First-principles data

Within r²SCAN+rVV10, the etch step *NH + HCl(g) → Cl (on 1 Ti) + *NH-H (HCl splitting its H-Cl bond; once the site has reacted with 1 HCl) on bare TiN(100) (1.16 nm² cell) is found to have a length of the new N-H bond in the product of 1.05 Å.

Within r²SCAN+rVV10, Be and Zr co-doped wurtzite GaN (16.7% and 16.7% of cation sites, respectively) (unstressed, disorder represented by a single Ga32Be8Zr8N48 quasirandom cell) (remark: not checked against measurements) is found to have a static permittivity perpendicular to c (at fixed strain) of 11.60 and a static permittivity along c (at fixed strain) of 16.25.

Within ωB97M-V//PBE0-D3(BJ), the gas-phase reaction SiH3(NMe2) → SiH2 + HNMe2 (remark: not checked against measurements) is found to have an activation enthalpy at 298 K (one step) of 275.9 kJ/mol, a Gibbs energy of activation at 298 K and 1 bar (one step) of 275 kJ/mol, a Gibbs energy of activation at 500 K and 1 bar (one step) of 275 kJ/mol and a Gibbs energy of activation at 700 K and 1 bar (one step) of 274 kJ/mol.

Sn on Si's site next to interstitial Fe in diamond cubic Si [Fd-3m] (charge +1, spin 3/2, about C2v symmetry, nucleus: Si with 4 Si at 2.35 to 2.36 Å, 4.77 Å from the atom with the most spin, mean of 2 alike) was studied in HSE, where its net spin on the atom (in its Voronoi cell) equals -0.001 electrons, its net s spin on the atom (in its PAW sphere) equals -0.001 electrons, its net p spin on the atom (in its PAW sphere) equals -0.002 electrons and its net d spin on the atom (in its PAW sphere) equals 0.001 electrons.

One Cl2 molecule in low-density a-SiO2 (single-cell bottleneck in a ring containing 9 silicon and 9 oxygen atoms, center-to-nearest-atom distance 2.3 Å in the pristine glass, closest approach 2.68 Å between Cl and O) was studied in transition-state theory on r²SCAN+rVV10 (remark: not checked against measurements; the glass is a bond-switching model; uncertain by an order of magnitude or more; a real film may be far more permeable), where its log10 of the permeability in mol/(m s Pa) (that cell's, dilute gas, 200 °C) equals -24.9, its log10 of the permeability in mol/(m s Pa) (that cell's, dilute gas, 400 °C) equals -22.2 and its log10 of the permeability in mol/(m s Pa) (that cell's, dilute gas, 900 °C) equals -19.2.

Within HSE06 on r²SCAN+rVV10 geometries, Ti-alloyed polar Pca2₁ HfO2 with Ti on 6.25% of cation sites ((001)-oriented film at +2% biaxial strain, single Hf30Ti2O64 special quasirandom structure) (remark: not checked against measurements) is found to have a computed band gap (counting any defect levels) of 4.71 eV.

the gas-phase reaction CH2CHNH2 → CH2CH + NH2 was studied in CCSD(T)//PBE0-D3(BJ) (remark: not checked against measurements), where its reaction enthalpy at 298 K equals 421.5 kJ/mol.

Within HISS, fluorine substituting for oxygen in amorphous indium zinc oxide with In:Zn = 5:1 (In–O bond distances of 2.06, 2.13 and 2.24 Å at this oxygen site before the defect is introduced) (remark: a learned potential made the glass; not checked against measurements; one site in one model) is found to have a reaction energy of filling the O vacancy (negative if favourable) (from ½F2, charge 0 when empty and +1 when filled, Fermi level at the conduction band minimum) of -5.05 eV.

gaseous Ti(N(CH3)2)3(NH2) was studied in ωB97X-D3(BJ), where its dipole moment equals 0.42 D.

Within LAK + Boltzmann transport with a constant mean free path, mercury [No. 229] (relaxed using the r2SCAN functional) (remark: the same calculation in r2SCAN missed its lab check; the lattice has imaginary phonons at 295 K in one or more functionals) is found to have an ordinary weak-field Hall coefficient at 295 K (negative if electron-like) of -10.2 ×10⁻¹⁰ m³/C.

the aqueous cleavage of the Si-O bond of SiH-O at a corner of the cage Si4O6, whose other corners bear H (a cluster model of hydrogen silsesquioxane) by acid hydrolysis with H3O⁺ (explicit solvation by 3 further H2O, 1 mol dm⁻³ etchant, by an associative mechanism) was studied in LC-ωPBE-D3(BJ)/SMD//B3LYP-D4 (remark: this method missed its lab check; probably too high, as the hydronium must stay beside the bond), where its Gibbs energy barrier at 25 °C (largest rise from the reactants or any minimum reached first) equals 65.4 kJ/mol and its log10 of the Eyring rate per bond in s⁻¹ (25 °C, 1 mol/L of etchant) equals 1.3.

an isolated pair of neutral Li and In atoms (lowest electronic state found, head-on collision, by centre-of-mass energy) was studied in scalar-relativistic ωB97M-V (remark: not checked against measurements), where its distance of closest approach (at 1 eV) equals 1.911 Å, its distance of closest approach (at 3 eV) equals 1.646 Å, its distance of closest approach (at 10 eV) equals 1.312 Å, its distance of closest approach (at 30 eV) equals 1.023 Å, its distance of closest approach (at 100 eV) equals 0.750 Å and its distance of closest approach (at 300 eV) equals 0.520 Å.

the RhAl film grown by thermal ALD from successive Rh(CH2CHCH2)(CO)2, AlI3 and H2 exposures, in that order, on Al/Rh-terminated RhAl(110) (doses: 10 Pa for 2 s then 100 Pa for 10 s then 100 Pa for 10 s, with 5 s purges) was studied in a mean-field microkinetic model on RPBE//rev-vdW-DF2 (worse than guessing on published processes) (remark: this model missed its lab check; the model has no sink for the precursor's carbon, so any that stays limits growth), where its lowest temperature of the ALD window (scanned from 50 to 400 °C) equals 250 °C.

The reaction N-H* + AlMe3 → N-AlMe2* + CH4 (AlMe3 = trimethylaluminium) on amorphous Si3N4 film surface with NH2 and NH site densities of 4.3 and 4.3 nm⁻², respectively (supercell area of 1.16 nm²) was studied in r²SCAN+rVV10 (remark: not checked against measurements; its edge-sharing tetrahedra may be unusually reactive; one patch of a glass that a learned potential made; the slab has a lower form), where its reaction energy (from the separated reactants to the adsorbed products) equals -1.63 eV, its reaction energy (from the separated reactants to the separated products) equals -1.44 eV, its reaction energy (from the separated reactants to the separated products, with the surface annealed) equals -2.32 eV and its desorption energy of the gaseous product equals 0.19 eV.

Within r²SCAN, an O atom (neighbours Ga at 1.81 Å (which has 4 O), Ga at 1.87 Å (5 O), Zn at 2.13 Å (4 O); 2.39 Å from the defect) at interstitial H (charge 0; as H on metal; nearest metals Zn at 1.8 Å, Zn at 1.9 Å, Zn at 2.8 Å, Zn at 3.1 Å and Ga at 3.3 Å) in amorphous gallium zinc oxide with an atomic Ga:Zn ratio of 2:1 (remark: a learned potential made the glass; this form is never the stable one in HSE06) is found to have a net s spin on the atom (in its PAW sphere) of 0.004 electrons and a net p spin on the atom (in its PAW sphere) of 0.050 electrons.

interstitial O in the subsurface of Si-terminated tetragonal MoSi2(112) (1.2 O atoms/nm², lowest-energy site within 2.15 Å below the surface) was studied in rev-vdW-DF2, where its height of O above the clean surface's top atoms equals -0.79 Å, its distance from O to the nearest Si equals 1.77 Å and its Bader charge of O equals -1.40 e.

polar orthorhombic (Pca21) Hf0.5Zr0.5O2 with Ca on 3.12% of the cation sites and compensating vacancies on 1.56% of the O sites (stress-free, one quasi-random Zr16Hf15CaO63 cell) was studied in r²SCAN+rVV10 (remark: not checked against measurements), where its Hill bulk modulus equals 216 GPa and its Hill shear modulus equals 107 GPa.

an H at an O vacancy site in amorphous In Zn oxide with In and Zn in the atomic ratio 1:3 (average over sites) was studied in HISS (remark: a learned potential made the glass; not checked against measurements), where its reaction energy per H of filling the vacancy from H2 gas (negative if favourable) (charge 0 when empty and +1 when filled, Fermi level at the conduction band minimum) equals -0.50 eV and its reaction energy per H of filling the vacancy from H2 gas (negative if favourable) (charge +2 when empty and +1 when filled, Fermi level at the conduction band minimum) equals -0.78 eV.

Within harmonic transition-state theory on rev-vdW-DF2, the reaction Al(Me-amd)(CH3)2* → Al(CH3)2* + Me-amd* on Ru(10-11) (Me-amd: N,N'-dimethylacetamidinate) (remark: this method missed its lab check on barriers) is found to have a log10 of the forward rate constant in s⁻¹ (200 °C) of 9.1, a log10 of the forward rate constant in s⁻¹ (300 °C) of 9.8, a log10 of the forward rate constant in s⁻¹ (400 °C) of 10.3, a log10 of the backward rate constant in s⁻¹ (300 °C, per site at unit coverages) of 5.9 and a log10 of the reaction probability per collision from the gas (300 °C) of 0.0.

a stack of amorphous SiO2 between Mo(110) electrodes with 1.8 more O per nm² (interface 2) was studied in LAK (remark: one small model of the interface; the same calculation in HSE06 failed its lab check), where its electron barrier from the Fermi level to the oxide's CBM equals 2.32 eV.

a V_O centre in the near-interface region of Al2O3 on cation-terminated In0.5Ga0.5As(001) (0.8 Å into the amorphous Al2O3 from interface 2, the lower cation-terminated (001) face of In0.5Ga0.5As against Al2O3, at a site bonded to 1 Al + 1 Ga + 1 In) was studied in r²SCAN (remark: one site in one model; one charge is only metastable; includes a wider rearrangement of the stack; the same calculation in HSE06 missed its lab check), where its transition level above valence band of In0.5Ga0.5As (+1/0) equals -0.43 eV, its transition level above valence band of In0.5Ga0.5As (0/-1) equals 0.74 eV, its transition level above valence band of In0.5Ga0.5As (0/-2) equals 0.75 eV and its transition level above valence band of In0.5Ga0.5As (-1/-2) equals 0.76 eV.

CH2CHCHCH2(a) → CH2CHCCH2(a) + H(a) on the Mo(110) facet was studied in rev-vdW-DF2 (remark: not checked against measurements), where its reaction energy (each species adsorbed separately) equals -0.56 eV.

Within ωB97M-V//ωB97X-D3(BJ), the dissociation of ZrF(NH2)⁻ into Zr(NH2) and F⁻ in the gas phase (remark: not checked against measurements; a ground state's spin is unsure) is found to have a dissociation energy at 0 K of 4.08 eV.

Within r²SCAN+rVV10, the reaction SiH3CH3(g) → SiH2CH3* + H* (dissociative adsorption; SiH2CH3 goes to the C atom and H to the Si atom) at an atom of a step's edge and the lower terrace's nearest (bare Si and bare C) on 4H-SiC(000-1) with single-bilayer steps and hydrogen passivation everywhere but the reaction site (surface supercell of 2.62 nm²) (remark: the saddle may be that of another motion) is found to have a Si-C distance at the transition state (a bond that the reaction forms) of 3.47 Å, a H-Si distance at the transition state (a bond that the reaction forms) of 1.75 Å, a Si-H distance at the transition state (a bond that the reaction breaks) of 1.55 Å and a lower bound on the transition state's imaginary frequency of 42 cm-1.